Computed values

fluorite-type nickel disilicide
functional: PET-MAD-S 1.6 (machine-learned potential)
lowest optical phonon frequency at Γ (imaginary shown as negative): 324.6 cm-1

B1 zirconium nitride, biaxially strained by -1.2% in the (001) plane
functional: GGA-PBEsol
lowest optical phonon frequency at Γ (imaginary shown as negative): 487.6 cm-1

CTa₂ (P3̄m1), at the lattice parameters of CV₂
functional: r²SCAN
lowest optical phonon frequency at Γ (imaginary shown as negative): 175.5 cm-1

octalithium plumbate (R3̄)
functional: GGA-PBEsol
lowest optical phonon frequency at Γ (imaginary shown as negative): 172.9 cm-1
mean high-frequency relative permittivity: 3.696
long-wavelength index of refraction (isotropic average): 1.922
n_e − n_o: 0.054

SnGe4O5 (I4/mmm)
functional: MACE-MPA-0 (machine-learned potential)
remark: doubtful: it relaxed to a cell whose proportions differ from the given one's by over 8%
lowest optical phonon frequency at Γ (imaginary shown as negative): -211.2 cm-1

SrFeSnBi (I4/mmm)
functional: MACE-MPA-0 (machine-learned potential)
lowest optical phonon frequency at Γ (imaginary shown as negative): -50.15 cm-1

CoNiTe₂ (P3̄m1), -1% [0001] uniaxial strain
functional: GGA-PBEsol
lowest optical phonon frequency at Γ (imaginary shown as negative): 85.61 cm-1

Bi2O3 (R-3c), on the lattice of Tl2O3
functional: GGA-PBE
lowest optical phonon frequency at Γ (imaginary shown as negative): -55.15 cm-1

ordered Ge₀.₁Si₀.₉ (R3m)
functional: GFN1-xTB (tight binding)
lowest optical phonon frequency at Γ (imaginary shown as negative): 60.79 cm-1

B2 CoFe (Pm-3m), -2% uniaxial strain along [110]
functional: CHGNet 0.3.0 (machine-learned potential)
lowest optical phonon frequency at Γ (imaginary shown as negative): 151.4 cm-1

Ba2LaTaO6 (R-3)
functional: DFT-LDA
lowest optical phonon frequency at Γ (imaginary shown as negative): 35.31 cm-1

ordered Sc₀.₅In₀.₅N (R3̄m), +1.5% [0001] uniaxial strain
functional: r²SCAN
lowest optical phonon frequency at Γ (imaginary shown as negative): 130.5 cm-1
mean high-frequency relative permittivity: 8.181
long-wavelength index of refraction (isotropic average): 2.860
n_e − n_o: -0.035